First-principles data

Compound & Symmetry & System & Functional & Result \\
\hline
Ca$_{5}$V$_{2}$BiO$_{10}$ & #1 & - & PBE+U & maximum local spin moment 1.800 μ_B \\
Mn$_{4}$SeTe$_{3}$ & #99 & +0.5% biaxial strain in the (001) plane & rev-vdW-DF2 & maximum local spin moment 3.588 μ_B; energy difference ΔE with respect to the unstrained lattice 0.137 meV/atom; mean in-plane normal stress in the tension-positive convention 0.251 GPa \\
Eu3STe2 & P-3m1 & - & WC & maximum local spin moment 6.804 μ_B \\
NaLiFe$_{2}$F$_{6}$ & #38 & -1% uniaxial strain along [100] & PBEsol & maximum local spin moment 3.641 μ_B; energy difference ΔE with respect to the unstrained lattice 0.431 meV/atom; uniaxial stress (tension positive) -1.042 GPa \\